DFT results

With transition-state theory on r2SCAN+rVV10, we obtain for one Co atom adsorbed on O-covered TiN(111) (1 ML O at the positions of the next N plane) (remark: this method missed its lab check on barriers; an idealized termination) a rate per path of hopping in the easiest direction (25 °C) of 420000 s⁻¹, a rate per path of hopping in the easiest direction (100 °C) of 1e+07 s⁻¹, a rate per path of hopping in the easiest direction (250 °C) of 4.1e+08 s⁻¹ and a rate per path of hopping in the easiest direction (400 °C) of 3.1e+09 s⁻¹. Calculations on the gas-phase reaction SiHFBrI⁻ → SiFBrI⁻ + H with ωB97M-V//ωB97X-D3(BJ) (remark: not checked against measurements) yield a dissociation energy at 0 K of 1.58 eV. With r2SCAN+rVV10, we obtain for host Al-O bond close to the interface of an amorphous Al$_2$O$_3$ film on amorphous In$_3$GaZn$_2$O$_8$ (0.1 Å into the amorphous In3GaZn2O8 from interface 1, total charge 0, reaction: Al-O + H2 → Al-H + H-O) (remark: one path at one site in one model; not checked against measurements) an energy of the initial state relative to the neutral site alone and H2 in the gas of 0.53 eV, an energy of the transition state relative to the neutral site alone and H2 in the gas of 2.72 eV and an energy of the final state relative to the neutral site alone and H2 in the gas of 1.75 eV. With RPBE//rev-vdW-DF2, we obtain for Al(CH$_3$CH(CH$_2$)CH$_3$)I* → Al(CH$_3$CH(CH$_2$)CH$_3$)* + I* on the Al-terminated γ-TiAl(110) surface (remark: the top lies below the separated reactants or products) an activation barrier from the adsorbed reactant of -0.02 eV. With ωB97M-V/SMD//B3LYP-D4, we obtain for the first intermediate in the aqueous cleavage of the Si-N bond of Si(NH2)3-NH2 (a cluster model of silicon nitride) by HO2⁻ (keeping its O-O bond) (3 further explicit waters, etchant at 1 mol/L, associative path; at this point: adduct) a Si-N Wiberg bond order (bond to the leaving group) of 0.72, an intrinsic atomic orbital charge on the central Si of 1.69 e, an intrinsic atomic orbital charge on the leaving N of -1.04 e and a Si-O Wiberg bond order (new bond) of 0.44. With ωB97M-V//ωB97X-D3(BJ), we obtain for dissociative electron ionisation of isolated WF$_3$(NH$_2$) (products: WF$_3$, NH$_2$⁺, 2 e⁻) (remark: not checked against measurements; a ground state's spin is unsure) a thermochemical threshold energy at 0 K of 14.91 eV. With RPBE at r2SCAN's lattice, we obtain for a $\mathrm{Mg_{Si}}$-$\mathrm{P_{Si}}$ pair in beta-Si$_3$N$_4$ [#176] (charge -1, C1 symmetry, local vibrational mode: the 3rd highest of 4 found about its light atoms, in a phonon gap) (remark: its lab check passed, but had no case like this; further local modes may be missing) a harmonic wavenumber of 821 cm-1. Calculations on 4H-SiC (P63mc) with As on 6.25% of the C sites (3.0×10²¹ cm⁻³) (periodic array of neutral dopants, site beside 4 Si (hexagonal), at the undoped r2SCAN lattice, site symmetry 3m, no spin-orbit coupling) with DFT-r2SCAN (remark: not checked against measurements; another form is close in energy, and other methods may prefer it; its carriers are neither clearly free nor bound; the valence band edge is ill-defined) yield a calculated mean energy of the lowest impurity band in the gap (above the valence band edge) of 0.09 eV, a calculated bottom of the lowest impurity band in the gap (above the valence band edge) of -0.68 eV, a calculated top of the lowest impurity band in the gap (above the valence band edge) of 0.73 eV, a filling of the lowest impurity band in the gap of 100 %, a share on As of the lowest impurity band in the gap of 29 % and a share on As's neighbors of the lowest impurity band in the gap of 20 %. With DFT (LDA), we obtain for AP-stacked bilayer HfS$_2$ along the sliding path from AbC AcB to AbC BaC (ε$_{biaxial}$ = -2%, registry given bottom first, anions in caps) (remark: not checked against measurements; the LDA lacks long-range dispersion) an interlayer binding energy of 11.28 meV/Å². Calculations on the reaction Mn(OAc)(g) + e⁻ → Mn⁺(g) + OAc⁻(g) + e⁻ with ωB97M-V//ωB97X-D3(BJ) (remark: not checked against measurements) yield a thermochemical threshold energy at 0 K of 7.90 eV. With optB88-vdW//rev-vdW-DF2, we obtain for RuCl4* + H* → RuCl3* + HCl* on Al-terminated RuAl(100) (remark: the same calculation in rev-vdW-DF2 missed its lab check; only an estimate, as no saddle converged) an activation barrier from the separately adsorbed reactants of 2.75 eV. Calculations on (Zn, Ti)-codoped AlN in the rocksalt structure (25% and 25% of cation sites, respectively) (zero stress, one Al$_{24}$Zn$_{12}$Ti$_{12}$N$_{48}$ special quasirandom structure (SQS)) with DFT-PBEsol (remark: not checked against measurements) yield a lattice constant a of 4.165 Å.